| Formula | System | Functional | Remark | ¹⁷O QCC (C_Q) [MHz] |
|---|---|---|---|---|
| amorphous form of InGaZnO4 | O atom (bonded to 1 In, 1 Ga and 1 Zn; 3.04 Å from the defect) at interstitial H (charge -1; as a hydroxyl; nearest metals Zn at 2.3 Å, Ga at 2.5 Å, Zn at 2.8 Å, Ga at 2.9 Å and Ga at 3.2 Å) | HSE06 on r2SCAN geometries | such values missed their lab check; a learned potential made the glass; it may ionize in a larger cell; metals trap two of the electrons, and in HSE06 such forms are almost never as stable as charge +1; includes a lasting rearrangement of the glass | 5.57 |